DFT results

formula; system; functional; remark; result
transfer of SiCl2 from adsorbed cyclo[C(CH2CH3)(SiCl2)CHCHCHCH] to the Si-terminated (111) face of NiSi2 to leave an adsorbed EtCp ligand; -; harmonic transition-state theory on RPBE//rev-vdW-DF2; -; "log10 of the forward rate constant in s⁻¹ (200 °C) -1.4; log10 of the forward rate constant in s⁻¹ (300 °C) 1.2; log10 of the forward rate constant in s⁻¹ (400 °C) 3.1; log10 of the backward rate constant in s⁻¹ (300 °C, per site at unit coverages) -3.9"
dissociation of adsorbed C2H4 into 2 adsorbed CH2 on Mo(321); -; harmonic transition-state theory on optB88-vdW//rev-vdW-DF2; the same calculation in rev-vdW-DF2 missed its lab check on barriers; "log10 of the forward rate constant in s⁻¹ (200 °C) 6.2; log10 of the forward rate constant in s⁻¹ (300 °C) 7.6; log10 of the forward rate constant in s⁻¹ (400 °C) 8.6; log10 of the backward rate constant in s⁻¹ (300 °C, per site at unit coverages) 5.8; log10 of the reaction probability per collision from the gas (300 °C) 0.0"
dissociation of adsorbed C2H6 into adsorbed C2H5 and an adsorbed H atom on Si-terminated IrSi(011) (axes b < a < c); -; harmonic transition-state theory on optB88-vdW//rev-vdW-DF2; the same calculation in rev-vdW-DF2 missed its lab check on barriers; "log10 of the forward rate constant in s⁻¹ (200 °C) 0.3; log10 of the forward rate constant in s⁻¹ (300 °C) 2.2; log10 of the forward rate constant in s⁻¹ (400 °C) 3.5; log10 of the backward rate constant in s⁻¹ (300 °C, per site at unit coverages) 0.2; log10 of the reaction probability per collision from the gas (300 °C) -9.2"
reaction Al(CH3CH(CH2)CH3)(iPr-amd)* → Al(CH3CH(CH2)CH3)* + iPr-amd* on Al/Co-terminated CoAl(110); iPr-amd: N,N'-diisopropylacetamidinate; harmonic transition-state theory on RPBE//rev-vdW-DF2; -; "log10 of the forward rate constant in s⁻¹ (200 °C) 4.6; log10 of the forward rate constant in s⁻¹ (300 °C) 6.0; log10 of the forward rate constant in s⁻¹ (400 °C) 7.0; log10 of the backward rate constant in s⁻¹ (300 °C, per site at unit coverages) 9.0"